Simulation summary

## Y2Se3 (Fddd), Y vacancy, site 16g at 0.12 0.12 0.38
HSE results
ε(-/3-) − Ev: 1.06 eV
Ec − ε(-/3-): 1.02 eV

## Na6CoS4 (P63mc), (11-20) surface, ending in Na (out of NaS) over S (out of NaS), Na, Na2CoS2, Na, NaS, NaS and Na
r²SCAN results
specific surface energy: 0.4 J/m^2